Calculated properties

r2SCAN+rVV10 run on MoSi2(001) (I4/mmm)/LiTl(100) (Pm-3m) stack finished: work of separation = 1.65 J/m², shortest distance across = 2.42 Å, contact potential = 1.85 eV